Within transition-state theory on optB88-vdW//r²SCAN+rVV10, the reaction Si-H* + Ru(EtCp)(dmpd) → Si-Ru(EtCp)* + Hdmpd (Ru(EtCp)(dmpd) = (2,4-dimethylpentadienyl)(ethylcyclopentadienyl)ruthenium) on Si(100) (2×1) reconstructed surface with every dimer atom capped by one H (in-plane cell area 1.18 nm², pressure of the gas 10 Pa) (remark: r2SCAN+rVV10 missed its lab check on sticking probabilities; crowded by its periodic images) is found to have a common logarithm of the net per-site reaction rate in s⁻¹ at 150 °C, competition from other reactions ignored of -8.5, a common logarithm of the net per-site reaction rate in s⁻¹ at 250 °C, competition from other reactions ignored of -7.0, a common logarithm of the net per-site reaction rate in s⁻¹ at 350 °C, competition from other reactions ignored of -6.0 and a common logarithm of the net per-site reaction rate in s⁻¹ at 450 °C, competition from other reactions ignored of -5.2.
orthorhombic LuSn2 (Cmcm) (at the r2SCAN equilibrium geometry, lattice constants ordered c < a < b) was studied in r²SCAN with spin–orbit coupling + Boltzmann transport with a constant mean free path (remark: not checked against measurements), where its orbital magnetoresistance with the field perpendicular to the current (three-axis average, field × mean free path = 100 T nm) equals 1.9 %, its orbital magnetoresistance with the field perpendicular to the current (three-axis average, field × mean free path = 1000 T nm) equals 47 %, its orbital contribution to the longitudinal magnetoresistance at Bλ = 100 T nm, averaged over x, y and z equals 0.97 % and its orbital contribution to the longitudinal magnetoresistance at Bλ = 1000 T nm, averaged over x, y and z equals 22 %.
Within HSE06 on r²SCAN+rVV10 geometries, substitutional Sc on the Al site with a paired N vacancy at the 180° domain boundary on the (11-20) plane in wurtzite AlN (inversion boundary with armchair geometry, translated as a flat plane, one defect of charge +1 per 107 Å² of boundary, on sites (0.333, 0.667, 0) and (0.333, 0.667, -0.5) of the nonpolar prototype cell) (remark: not checked against measurements) is found to have an activation energy for motion of an equal area of pristine domain wall of 2.017 eV.
Within DFT-LDA, tetragonal (P42/nmc) HfO2 with Gd on 6.25% of the cation sites and compensating vacancies on 1.56% of the O sites (clamped to the polar phase's (001) plane at +1% biaxial strain, in its own lowest orientation, one quasi-random Hf30Gd2O63 cell) (remark: not checked against measurements; the tetragonal cell is distorted, and is tetragonal only on average) is found to have a min(a_pc, b_pc, c_pc) of 5.046 Å, an intermediate edge length of the pseudocubic cell of 5.122 Å and a maximum pseudocubic lattice parameter of 5.251 Å.
The reaction Zr(PMe3)* + PMe3(g) → Zr(PMe3)2* at the added Zr atom (originally bonded to 6 F) on β-ZrF4(100) slab with one ZrF4 unit added (1.54 nm^2 surface supercell) was studied in HSE06-D3(BJ)//r²SCAN+rVV10 (remark: not checked against measurements; a state may be metastable), where its ligand uptake energy (negative = exothermic) equals -1.24 eV.
an M-phase (P21/c) HfO2 (010) film with 6 layers of metal ions and vacuum on both sides (1×2 lateral cell, bare surfaces) was studied in r²SCAN+rVV10 (remark: not checked against measurements), where its avg. bond length (cation layer no. 1 from the surface, top/bottom avg.) equals 2.078 Å, its avg. bond length (cation layer no. 2 from the surface, top/bottom avg.) equals 2.128 Å and its avg. bond length (cation layer no. 3 from the surface, top/bottom avg.) equals 2.118 Å.
An In atom (bonded to 5 O and 1 H; to 6 O without the defect; 2.19 Å from the defect) at an O vacancy holding one H (charge +1; as H on metal; the missing O was bonded to 4 In; nearest metals In at 2.0 Å, In at 2.3 Å, In at 2.5 Å, In at 2.7 Å and In at 3.6 Å) in amorphous multicomponent oxide with In, Ga and Zn cations in a mole ratio of 2:1:1 was studied in r²SCAN (remark: such values missed their lab check, which had only other elements; a learned potential made the glass), where its C_Q(¹¹⁵In) equals 282 MHz and its electric-field-gradient (EFG) asymmetry η equals 0.71.
Within r²SCAN+rVV10, an Cu adatom on a free-standing 1H-MoS2 monolayer with a single top-side S vacancy, biaxially stretched by 6% (remark: this method missed its lab check) is found to have an adsorption energy at the most stable site, relative to the isolated atom (positive = bound) of 3.62 eV, a transition-state energy for penetration relative to the free atom of -2.49 eV, a relative energy of the deepest site (zero: Cu atom in its bulk) of 0.52 eV, a transition-state energy for passing through the sheet, relative to bulk Cu of 1.64 eV, a lowest-energy-site energy with respect to an adatom on the pristine monolayer of -1.06 eV and an energy relative to an adatom on the pristine sheet at the transition state for passing through of 0.06 eV.